monoclinic Hf2ZrTiSi4 in Pm by PBEsol → shortest Hf nearest-neighbour distance 2.648 angstrom, longest Hf–neighbour distance in the first coordination sphere 2.906 angstrom
Hf5SnN6 in C2/m, -2.4% biaxial strain in the (010) plane by PBEsol (remark: doubtful) → shortest Hf nearest-neighbour distance 2.173 angstrom, (010) out-of-plane strain 1.798 %
SrHfSb6 in Cm by PBE → shortest Hf nearest-neighbour distance 2.955 angstrom
monoclinic HfZr2TiO8 in Cm by PBE → shortest Hf nearest-neighbour distance 2.043 angstrom, longest Hf–neighbour distance in the first coordination sphere 2.132 angstrom
monoclinic HfTi3VN5 in Cm by r2SCAN → shortest Hf nearest-neighbour distance 2.133 angstrom, longest Hf–neighbour distance in the first coordination sphere 2.209 angstrom
monoclinic HfSnO4 in P2_1/m by PBEsol → shortest Hf nearest-neighbour distance 2.015 angstrom, longest Hf–neighbour distance in the first coordination sphere 2.348 angstrom